Computed values

According to GGA-PBEsol, tetragonal ZrPd2Ag (space group P4/mmm) has a bulk modulus B of 160 GPa.
At the GGA-PBEsol level, the orthorhombic K2Pd3Te4(110) surface (space group Fmmm) (film thickness 11.4 Å) shows a surface energy σ of 0.60 J m⁻².
According to PET-MAD-S 1.6 (machine-learned potential), a neutral Zn vacancy (VZn) (site 3 of 4) in trigonal Mg3Zn8Sn (space group P3m1) (36-atom supercell, elemental reference states) has a formation energy of 0.48 eV.
According to HSE, a (100) film of Fe3Ir8 (about 8 Å thick ({510} on the underlying cubic axes), with Rh for the outermost Ir) has a density of electronic states g(E) within roughly 0.2 eV on either side of the Fermi level of 0.511 states/eV per atom, a degree of spin polarisation around EF of 0.11 % and a largest on-site spin moment of 3.634 μ_B.
According to GGA-PBEsol, monoclinic Cu3AgSb4 (space group Cm) has a formation energy from the elements of 0.10 eV per atom.
At the HSEsol level, Cu3Al (space group Pmmn) shows a density of electronic states g(E) within roughly 0.4 eV on either side of the Fermi level of 0.257 states/eV per atom.
At the HSE06+D3(BJ) level, a neutral S vacancy (site 3 of 4) in TaNb2WS8 (space group Imm2) (24-atom cell) shows a density of electronic states g(E) within roughly 0.4 eV on either side of the Fermi level of 0.298 states/eV per atom.
According to GGA-PBEsol, a neutral As antisite on the Al site (AsAl) (site 4 of 6) in trigonal Al6As5Sb (space group P3m1) (48-atom supercell, elemental reference states) has a formation energy of 2.10 eV.
According to GGA-PBEsol, tetragonal Co2Al3 (space group I4/mmm) has a bulk modulus B of 161 GPa.
According to HSE, a (100)-oriented film of Fr2SnI4 (thickness: approx. 9 Å, indexing: ordered cell, substitution: Br for outermost I) has an E_vac − E_CBM of 3.02 eV.
According to GGA-PBEsol, the orthorhombic AgAl3(100) surface (space group Pmmn) (film thickness 7.3 Å) (remark: doubtful) has a density of electronic states g(E) within roughly 0.2 eV on either side of the Fermi level of 0.265 states/eV per atom.
According to OFR2, Mn at the Ge position (MnGe) in tetragonal tungsten digermanide (WGe2) (space group I4/mmm) (1-in-18 replacement) (remark: doubtful: it includes the strain energy of another functional's geometry) has an energy of substitution of 0.44 eV.
According to r²SCAN, tetragonal CaCu6Si2 (space group P4/mmm) has a density of electronic states g(E) within roughly 0.4 eV on either side of the Fermi level of 0.276 states/eV per atom.
According to GGA-PBEsol, a neutral Ba vacancy (VBa) in rhombohedral BaMgAuAg (space group R3m) (32-atom supercell, elemental reference states) has a formation energy of 2.70 eV.
According to HSE, Cs at the Sr position (CsSr) (3-fold site) in triclinic Sr2ZnAsBi (space group P-1) (1-in-12 replacement) has a computed maximum gap around the Fermi energy of 0.456 eV and a computed ε(lowest unoccupied) − ε(highest occupied) of 0.000 eV.
According to r2SCAN+rVV10, a free-standing 2D crystal of trigonal Na2H6PtO6 (space group P-3) (2-layer slab) has an IP of 4.93 eV.
At the AM05 level, W at the Si position (WSi) in A15 trimolybdenum silicide (space group Pm-3n) (1-in-8 replacement) shows a density of electronic states g(E) within roughly 0.4 eV on either side of the Fermi level of 0.590 states/eV per atom.
At the MACE-MPA-0 (machine-learned potential) level, tetragonal BaGeAs2 (space group I-42d) shows a bulk modulus B of 41 GPa.
At the AM05 level, the monoclinic ZrTaC(110) surface (space group C2/m) (film thickness 6.1 Å) (remark: doubtful: it includes the strain energy of another functional's geometry) shows a surface energy σ of 3.02 J m⁻².
According to r²SCAN, Mn at the Ta position (MnTa) (site 3 of 3) in tetragonal ordered TaW0.8Mo0.2 (space group P4/mmm) (1-in-20 replacement) has a density of electronic states g(E) within roughly 0.4 eV on either side of the Fermi level of 0.674 states/eV per atom.
According to HSE, the monoclinic MoGaO3(110) surface (space group C2/c) (film thickness 13.4 Å) (remark: not the ground state) has a largest on-site spin moment of 1.966 μ_B.
At the HSE level, the tetragonal BaFe2Se4(100) surface (space group I4/m) (film thickness 7.7 Å) shows a net magnetization of 0.86 μB per atom.
At the TM level, orthorhombic In5Sb2PS3 (space group Pmm2) shows a threshold energy for strong absorption (10 per micrometer) of 2.013 eV, a power reflection coefficient at 589 nm of 31.45 %, a 589 nm refractive index of 3.469, an extinction coefficient κ (λ = 589 nm) of 0.521, a 193 nm refractive index of 1.089 and an extinction coefficient κ (λ = 193 nm) of 1.965.
According to GW (G0W0 from HSE06), N substituting for O (site 5 of 5) in CaH2ZnSiO5 (space group Cc) (1 in 20) (remark: doubtful) has a computed maximum gap around the Fermi energy of 3.984 eV.